* thermal atomic layer deposition of NiSi on the Ni/Si-terminated NiSi(111) surface using Ni(iPr-DAD)2 followed by SiH3Cl, doses: 10 Pa for 2 s then 100 Pa for 10 s, with 5 s purges, iPr-dad: 1,4-diisopropyl-1,4-diazabutadiene: a mean-field microkinetic model on rev-vdW-DF2 (worse than guessing on published processes) (remark: this model missed its lab check; growth from the precursor alone may be false; the model has no sink for the precursor's carbon, so any that stays limits growth; no growth of NiSi, with solid Si3N4 favoured; that may be false, as this functional puts deposition too far uphill) net Ni growth per cycle at 300 °C 0.00 atoms/nm², net Si growth per cycle at 300 °C 0.00 atoms/nm²
* gaseous V(SH)4, name: tetrakis(sulfanyl)vanadium: binary-encounter-Bethe (BEB) theory on Hartree-Fock orbitals with an ωB97M-V threshold (remark: not checked against measurements; its ionization threshold is unsure; Hartree-Fock's electronic state may differ from DFT's) k_ion (Maxwellian electrons, kBT = 2 eV) 6.8e-16 m³/s, k_ion (Maxwellian electrons, kBT = 3 eV) 5e-15 m³/s, k_ion (Maxwellian electrons, kBT = 5 eV) 3e-14 m³/s, k_ion (Maxwellian electrons, kBT = 10 eV) 1.4e-13 m³/s
* a-InGaZnO (In:Ga:Zn = 2:1:3), O atom (neighbours Zn at 1.93 Å (which has 4 O), Ga at 1.96 Å (6 O), In at 2.16 Å (4 O), Ga at 2.24 Å (5 O); 4.01 Å from the defect) at an O vacancy holding one H (charge 0; as H on metal; the missing O was bonded to 2 In, 1 Ga and 1 Zn; nearest metals Zn at 2.1 Å, In at 2.2 Å, In at 2.2 Å, Ga at 2.2 Å and Zn at 3.4 Å): LAK on r²SCAN geometries (remark: not checked against measurements; a learned potential made the glass; this form is never the stable one in HSE06) one-third of the trace of the ¹⁷O hyperfine tensor -30.2 MHz, ¹⁷O hyperfine coupling Axx (smallest-magnitude principal value) -15.1 MHz, intermediate-magnitude ¹⁷O A-tensor principal component -15.3 MHz, ¹⁷O HFC tensor principal value of greatest magnitude -60.2 MHz
* clean (110) facet of Mo, bis(ethylbenzene)molybdenum adsorbed on a full inhibitor layer of ethanol (bound by EtOH → C2H5O* + ½ H2; 5.9 per nm²), less one molecule per cell,, lateral cell area 1.54 nm², under 10 Pa of gas: transition-state theory on rev-vdW-DF2//r²SCAN+rVV10 (remark: not checked against measurements; the reference layer relaxed to a lower form; with estimated vibrations) log₁₀ of the equilibrium fractional surface coverage of the undissociated molecule at 250 °C, reactions excluded -9.3
* orthorhombic zirconium disilicide [Cmcm, No. 63], Al atom occupying a Si lattice site, Si 4c site with nearest-neighbor Si at 2.60 Å: RPBE + defect scattering theory (remark: not checked against measurements) orientationally averaged specific residual resistivity (dilute limit) 4.16 μΩ cm per at.%
* Ta(CH3)Cl2* dissociation to TaCl2* + CH3* on Al3Ta(110)-Al: RPBE//rev-vdW-DF2 (remark: this method puts whole depositions too far uphill) ΔrE for separately adsorbed species -0.09 eV
* Rh(hfac)(CO)2 adsorbed on Rh(211), hfac: hexafluoroacetylacetonate: rev-vdW-DF2 shortest adsorbate-surface Rh-Rh bond length 2.64 angstrom, closest C(ads)–Rh(surf) contact 1.99 angstrom, closest O(ads)–Rh(surf) contact 2.04 angstrom, length of the longest Rh-C bond within the adsorbed species 2.04 angstrom, length of the longest C-O bond within the adsorbed species 1.32 angstrom, r_max(C–C), adsorbate-internal bonds 1.56 angstrom
* intermediate of the gas-phase ligand exchange TiBr4 + Al(N(CH3)2)3 → Ti(N(CH3)2)Br3 + Al(N(CH3)2)2Br, singlet, with both the reactant and the product bonds: PBE0-D3(BJ)//ωB97X-D3(BJ) (remark: not checked against measurements) ΔH(298 K) relative to separated reactants -119.1 kJ mol⁻¹